crystal  symmetry  case  functional  remark  result
Al-doped InGaZnO4 (R3m, 6.25% of In sites, 7.7×10²⁰ cm⁻³)  -  crystal with Ga and Zn in separate layers, periodic array of neutral dopants, at the undoped r2SCAN lattice, no spin-orbit coupling  TASK on r²SCAN geometries  not checked against measurements  ΔE_V on doping (host-core aligned) 0.006 eV; fraction of spectral weight preserved at the valence band edge 98 %; percentage contribution of aluminum to the valence band maximum (VBM) 0.0 %; energy shift of the bottom of the conduction band on doping, with the cores of the host atoms lined up 0.007 eV; spectral weight P_Km(k) of the conduction band edge state 100 %; Al share of the CB edge 0.4 %
Pca2_1 ZrO2:(Gd,Ga) with 3.12% Gd and 3.12% Ga on the cation sublattice and 1.56% charge-compensating V_O on the O sublattice  -  stress-free, one quasi-random Zr30GdGaO63 cell, single domain, axis 1 the long one and 3 along the polarization as counted from fluorite  DFT-LDA  not checked against measurements  elastic stiffness constant C44 72 GPa; elastic stiffness constant C55 72 GPa; elastic stiffness constant C66 112 GPa
an isolated pair of neutral Cr and Ir atoms  -  lowest electronic state found, classical scattering by the repulsive part of the potential, Ir striking Cr at rest, by laboratory energy  scalar-relativistic r²SCAN  not checked against measurements  nuclear stopping cross-section S_n(E) at E = 470 eV 628 eV Å²; nuclear stopping cross-section S_n(E) at E = 1409 eV 1250 eV Å²; nuclear stopping cross-section S_n(E) at E = 4697 eV 2440 eV Å²; nuclear stopping cross-section S_n(E) at E = 14090 eV 4020 eV Å²
Mo(110), with half a layer of O in threefold hollows (2×1)  -  reaction WF6 → WF5* + F* (dissociative adsorption), 1.12 nm² cell  rev-vdW-DF2//r²SCAN+rVV10  not checked against measurements  reactant adsorption energy (negative if bound) -0.41 eV; ΔE_rxn from the separated reactants to the product, at the most favourable site found -1.01 eV
β-gallia  -  P_O defect, charge +2, spin 1/2, on the O site with 3 Ga at a mean 1.91 Å, about C1 symmetry, nucleus: O with 3 Ga at 1.84 to 1.99 Å, 2.87 Å from the atom with the most spin  r²SCAN on HSE06 geometries  this charge is never the stable one; in a test radical the isotropic part was over 25% off the all-electron value  isotropic hyperfine parameter a for ¹⁷O -34.3 MHz; ¹⁷O dipolar hyperfine coupling T (A∥ = a_iso + 2T) -9.74 MHz
ZnInGaO4 (indium gallium zinc oxide)  No. 160  Pt_Ga defect  r²SCAN  the spin is unsure  unpaired-spin count for q = +2 1; unpaired-spin count for q = +1 2; unpaired-spin count for q = 0 1; unpaired-spin count for q = -1 0.0; local magnetic moment on the Pt atom in charge state +2, within its PAW sphere 0.24 μ_B; local magnetic moment on the Pt atom in charge state +1, within its PAW sphere 1.03 μ_B
7 at.% F-doped silica glass (SiOF) modeled as Si36F8O68  -  reaction Si-F + HF → Si-F + HF of one molecule with one Si-F bond, at one 1.58 Å bond picked for a low transition state, with the attacked Si bonded to F at 1.58, O at 1.60, O at 1.61 and O at 1.61 Å, and the leaving F to Si at 1.58 Å, the 2nd of 2 such, in the product  r²SCAN+rVV10  the glass is a bond-switching model  Bader charge on Si at the site of attack 3.28 e; net Bader charge on the reacting molecule's F -0.85 e
N-for-O substitution in amorphous In-Zn oxide with 2 In to every 1 Zn  -  -  HSE06 (relaxed in HSE06)  a learned potential made the glass; not checked against measurements, and a related check on crystals missed  standard deviation over sites of the effective correlation energy U 0.57 eV
W on an outer site of N in free-standing monolayer WSi2N4  -  -  r²SCAN+rVV10  -  thermodynamically stable charge state with the Fermi level at mid-gap 0.00 e
clean (-111) face of ZrO2 in the monoclinic phase  -  surface Zr atom (bonded to 6 O, and to N of the adsorbate; 1.0 Å below the adsorbate-free surface's top heavy atom) beside intact adsorbed SiMe2(NMe2)2, coverage 0.75 per nm²  HSE06 ΔSCF on r²SCAN+rVV10 geometries  its lab check passed, but had no case like this; its calibration, in a metal, may not carry over; less sure for a transition metal in a compound  Zr 3d5/2 XPS peak position on a binding-energy scale zeroed at the adsorbate-free surface's vacuum level and calibrated with one measured line 186.94 eV
anatase TiO2  I41/amd  Mg on Ti's site next to a vacancy of O, charge 0, atom: Mg with 5 O at 1.96 to 2.01 Å, part of the defect  HSE06 ΔSCF on r²SCAN geometries  such values missed their lab check, which had only other elements; the frozen core may make Mg's shifts 10 to 20% too large  Mg 2p BE shift referenced to the magnesium-on-titanium defect with charge -2 0.47 eV
RuHfSi  No. 46  r2SCAN structure, axes c < a < b  LAK + Boltzmann transport with a constant mean free path  the same calculation in r2SCAN missed its lab check; so anisotropic that a polycrystal's value can lie far from the mean  effective carrier density derived from the magnitude of the averaged Hall coefficient at 295 K 1.20 ×10²² cm⁻³; μ_Hall/ℓ (T = 295 K, MFP ℓ in nm) 1.62 cm²/Vs
a-InGaZnO (In:Ga:Zn = 10:1:1)  -  O atom (neighbours In at 2.11 Å (which has 5 O), In at 2.23 Å (6 O), In at 2.25 Å (5 O), In at 2.42 Å (5 O); 2.62 Å from the defect) at an O vacancy (charge 0; the missing O was bonded to 3 In; nearest metals In at 1.8 Å, In at 1.8 Å, In at 3.0 Å, In at 3.2 Å and In at 3.5 Å)  r²SCAN with a full core hole  such values missed their lab check; a learned potential made the glass  O K-edge XANES onset shift (same atom, with defect minus without) -0.48 eV; defect-induced shift of the same atom's O K-edge absorption centroid -0.37 eV
cubic Y2O3  Ia-3  interstitial Zn  r²SCAN with HSE06 band edges  a lower state may be missing; a further charge may be stable  maximum stable charge state 2 e
one Sn atom on a free-standing 1H-WSe2 sheet with an isolated W vacancy  -  -  HSE06+rVV10 on r²SCAN+rVV10 geometries  the same calculation in r2SCAN+rVV10 missed its lab check  −ΔE_ads at the most stable site, relative to the free atom 5.59 eV; ΔE_TS for atom permeation, referenced to the gas-phase atom -3.20 eV; energy at the most stable site relative to an adatom on the pristine sheet -4.60 eV; ΔE_TS for passing through the sheet (ref. adatom on pristine sheet) -2.21 eV
adlayer of dmpd on Ru(10-11)  -  0.93 nm² cell, dmpd: 2,4-dimethylpentadienyl  optB88-vdW//rev-vdW-DF2  not checked against measurements; a forced packing, past saturation  ΔE_f per adsorbate at 3.2 nm^-2 vs. CH4(g) and H2(g), mean 5.37 eV
CO2 adsorbed on bare RuAl(110)  -  coverage 1.00 per nm², intact  vdW-DF2  the same calculation in r2SCAN+rVV10 missed its lab check  adsorption energy, negative when adsorption is favourable -0.12 eV
an O vacancy near the interface of amorphous Al2O3 on amorphous In3GaZn2O8  -  1.4 Å into the amorphous In3GaZn2O8 from interface 2, at a site bonded to 1 Ga + 2 In + 1 Zn  HSE  one site in one model; not converged with the cell's size; a lower structure may be missing; this method missed its lab check  effective Hubbard correlation energy U of the defect at charge +1 -0.72 eV
slab model of the monoclinic HfO2 (011) surface (P21/c, free-standing, 8 cation layers)  -  with 1 × (O replaced by 2 Cl) on each face per 37 Å² cell  one-shot HSE06 on r²SCAN+rVV10 orbitals and geometries  this method missed its lab check; the k-mesh can miss a band edge  IE from the bulk valence band edge (two-face mean) 9.51 eV
the gas-phase dissociation HNsBu2 → CH3CH2CHNHCH(CH3)CH2CH3 + CH3  -  parent molecule: di-sec-butylamine  r²SCAN-D4//ωB97X-D3(BJ)  not checked against measurements  bond dissociation energy at 0 K 3.02 eV
amorphous Al2O3 with 7.2 OH per nm²  -  reaction O-H* + WF6 → O-WF5* + HF at a full inhibitor layer of acetic acid (bound by AcOH + OH* → C2H3O2* + H2O; 5.4 per nm²), 1.11 nm² cell, gas at 10 Pa  transition-state theory on HSE06-D3(BJ)//r²SCAN+rVV10  not checked against measurements; an unconfirmed saddle; one patch of a glass that a learned potential made; the reference layer relaxed to a lower form; the slab has a lower form; with estimated vibrations  log10 of the site-normalised net rate (s⁻¹) at 250 °C, parallel reactions not considered -23.5; log10 of the site-normalised net rate (s⁻¹) at 400 °C, parallel reactions not considered -18.4; log10 of the site-normalised net rate (s⁻¹) at 550 °C, parallel reactions not considered -15.2
InNi2Lu2  No. 127  r2SCAN structure  r²SCAN+SOC + Boltzmann transport with a constant mean free path  the same calculation in r2SCAN missed its lab check  effective carrier density derived from the magnitude of the averaged Hall coefficient at 295 K 23.3 ×10²² cm⁻³; μ_Hall/ℓ (T = 295 K, MFP ℓ in nm) 0.162 cm²/Vs
TiSi2 (titanium disilicide)  No. 70  Zn_Si defect  r²SCAN  -  partial charge on zinc from Bader analysis -0.19 e; magnetic moment on the Zn atom 0.0 μ_B; defect relaxation volume 3.9 Å^3; shortest Zn-Si interatomic distance 2.53 Å; shortest Zn-Ti interatomic distance 2.61 Å
interstitial H in a stack of amorphous HfO2 and amorphous SiO2 between TiN(001) electrodes with 1.7 more O per nm²  -  3.2 Å inside the electrode from interface 1 (with the amorphous HfO2), 8.6×10¹³ per cm²  r²SCAN  one site in one model  closest-neighbor bond length of the H atom, to Ti 1.76 Å; Bader charge on H -0.39 e
single Fe atom on suspended single-layer InSe with one V_Se in the top face  -  where it lands from above, in a periodic sheet of 63 atoms  r²SCAN+rVV10  -  top filled electronic level, measured from the vacuum level on the side where the atom sits -5.43 eV; ε_LUMO relative to E_vac on the atom's side -4.60 eV
C  Fd-3m  Nb on C's site, in its lowest form at each charge  HSE  -  diagonal component of the isotropic elastic dipole tensor, P_11 = P_22 = P_33 (charge state -1, E_F at VBM, positive for lattice expansion) 45.0 eV
interstitial hydrogen in amorphous indium gallium zinc oxide (In:Ga:Zn = 5:1:3)  -  mean over O sites bonded to 2 In + 1 Zn  r²SCAN  a learned potential made the glass; not checked against measurements  energy relative to the average O site, charge +1 -0.38 eV
the reaction CH3N* → CH3* + N* on Si-terminated NbSi2(10-12)  -  -  harmonic transition-state theory on r²SCAN+rVV10//rev-vdW-DF2  the same calculation in rev-vdW-DF2 missed its lab check on barriers; the surface itself rearranges  log10 of the forward rate constant in s⁻¹ at 200 °C -7.0; log10 of the forward rate constant in s⁻¹ at 300 °C -3.4; log10 of the forward rate constant in s⁻¹ at 400 °C -0.8; common logarithm of the rate constant of the back reaction in s⁻¹ per site, at 300 °C and unit coverages -7.7
a-In-Zn-O (cation ratio In:Zn = 1:5)  -  In atom (neighbours O at 2.06, 2.11, 2.19 and 2.19 Å; nearest metal Zn at 2.68 Å; 2.32 Å from the defect) with the most spin in its sphere at an O vacancy (charge +1; the missing O was bonded to 2 In and 2 Zn; nearest metals Zn at 2.0 Å, In at 2.3 Å, Zn at 2.5 Å, In at 2.9 Å and Zn at 3.3 Å)  HSE06 on r²SCAN geometries  a learned potential made the glass; it may ionize in a larger cell; this form is never the stable one in HSE06  s-orbital spin population in the atom's PAW sphere 0.078 electrons; p-orbital spin population in the atom's PAW sphere 0.031 electrons; spin-up minus spin-down d occupation in the atom's PAW sphere 0.013 electrons
Ti2ZrH4  No. 227  r2SCAN structure  HSE06 + Boltzmann transport with a constant mean free path  the same calculation in r2SCAN missed its lab check; its Fermi surface is small, so slight doping could change this greatly; this method found a gap on its coarse mesh, which may be false  effective carrier density derived from the magnitude of the averaged Hall coefficient at 295 K 0.813 ×10²² cm⁻³; μ_Hall/ℓ (T = 295 K, MFP ℓ in nm) 0.119 cm²/Vs
α-cristobalite SiO2(101) with 4.9 single silanols per nm²  -  reaction O-BCl2* + H2O + H2O → O-BCl(OH)* + HCl + H2O (co-reactant's ligand exchange; following O-H* + BCl3 → O-BCl2* + HCl; the grafted B is bonded to one O of the surface), 1.63 nm² cell  transition-state theory on rev-vdW-DF2//r²SCAN+rVV10  r2SCAN+rVV10 missed its lab check on barriers; the products lie above the transition state  log k (base 10, s⁻¹) referenced to the adsorbed state, T = 100 °C 9.9; log k (base 10, s⁻¹) referenced to the adsorbed state, T = 200 °C 10.5; log k (base 10, s⁻¹) referenced to the adsorbed state, T = 300 °C 11.0; log k (base 10, s⁻¹) referenced to the adsorbed state, T = 400 °C 11.2
monoclinic (P21/c) Hf0.5Zr0.5O2 with Y on 6.25% of the cation sites and compensating vacancies on 1.56% of the O sites  -  clamped to the polar phase's (111) plane at +3% biaxial strain, in its own lowest orientation, one quasi-random Hf15Zr15Y2O63 cell  r²SCAN+rVV10  -  average AIM (Bader) charge of Y 2.24 e; average AIM (Bader) charge of Hf 2.72 e; average AIM (Bader) charge of Zr 2.68 e; average AIM (Bader) charge of O -1.35 e